SO₃ (P2₁/c), vanadium-for-S substitution, substituted fraction x = 1/8 by HSE06+D3(BJ) → calculated maximum bandgap in the neighbourhood of the Fermi energy 2.370 eV, calculated occupied-unoccupied gap 2.297 eV, total spin magnetic moment of the cell 1 μ_B, maximum spin magnetic moment on a single atom 0.729 μ_B
Cu2Cd3HgGa2Se8 (C2) by HSE → calculated band gap 1.11 eV